Simulation summary

amorphous HfO2 surface bearing 6.7 OH groups per nm², (cyclopentadienyl)trimethoxohafnium adsorbed on a full inhibitor layer of (dimethylamino)trimethylsilane (bound by SiMe3(NMe2) + H* → SiC3H9* + C2H7N; 2.5 per nm²), less one molecule per cell,, 1.19 nm² supercell; HSE06-D3(BJ)//r²SCAN+rVV10 (remark: not checked against measurements; one patch of a glass that a learned potential made); molecular adsorption energy (negative if bound): -1.68 eV